First-principles data

wurtzite GaN co-doped with Li (4.17% of cation sites) and Ta (4.17% of cation sites), no applied stress, one SQS realization with cell contents Ga₄₄Li₂Ta₂N₄₈ by r²SCAN (remark: not checked against measurements) => c-axis longitudinal speed of sound under open-circuit conditions 7.64 km/s
wurtzite ZnO with Ge on 2.08% of the cation sites and compensating vacancies on 2.08% of the cation sites, stress-free, one quasi-random Zn46GeO48 cell by r2SCAN+rVV10 (remark: not checked against measurements) => c-axis longitudinal speed of sound under open-circuit conditions 6.32 km/s
wurtzite-phase Al₀.₆₇Sc₀.₃₃N in which arsenic occupies 8.33% of the anion positions, no applied stress, one SQS realization with cell contents Al₃₂Sc₁₆N₄₄As₄ by r²SCAN => c-axis longitudinal speed of sound under open-circuit conditions 8.78 km/s
wurtzite GaN co-doped with Zn (12.5% of cation sites) and Ge (12.5% of cation sites), no applied stress, one SQS realization with cell contents Ga₃₆Zn₆Ge₆N₄₈ by HSE (remark: not checked against measurements) => c-axis longitudinal speed of sound under open-circuit conditions 7.94 km/s